At the DFT-r2SCAN level, Cu2 Hf1 In2 Rh2 Zr1 [P-4m2] shows a plasma frequency of 4.07 eV, a rms Fermi velocity of 4.21 ×10⁵ m/s, a resistivity times mean free path of 12.8 ×10⁻¹⁶ Ω m², a lowest plasma frequency of 4.05 eV, a highest plasma frequency of 4.11 eV and a resistivity times mean free path along best axis of 12.8 ×10⁻¹⁶ Ω m².